Simulation summary

At the PW91 level, GaAlP2 (P-4m2) shows a direction-averaged hole mass mh (harmonic mean) of 0.284 mₑ.
At the PBE0 level, Ga6As3PN2 (P1) (remark: doubtful: it includes the strain energy of another functional's geometry) shows a mixing enthalpy with respect to Cmc21 Ga3P2N and Cmc21 Ga3As2N of 2.886 meV atom⁻¹.
At the LDA level, Nb_Ta in HfTaSe4 (P-3m1) (1 in 4) (remark: doubtful: it includes the strain energy of another functional's geometry) shows a substitution energy E_sub of -0.3 eV.
According to r2SCAN, Sc_Zr in HfZrO4 (Pmn2_1) (1 in 4) has a substitution energy E_sub of 2.8 eV.
At the r2SCAN level, SnSi3CGe3 (Amm2) shows a unit-cell parameter a of 3.838 Å, a unit-cell parameter b of 7.602 Å, a length of lattice vector c of 10.86 Å, a density ρ of 4.539 g cm⁻³, an average nearest-neighbor distance ⟨dNN⟩ of 2.185 Å and a nearest-neighbor distance averaged over Si atoms of 2.075 Å.
At the PBE+D3(BJ) level, In4Se3S (Pm) shows a formation enthalpy of -0.5 eV atom⁻¹.
According to PBE+D3, epsilon-InSe (P-6m2) has an average volume per atom of 30 Å3/atom.
According to PBEsol, LuInScAlO6 (R3) has an average volume per atom of 11 Å3/atom.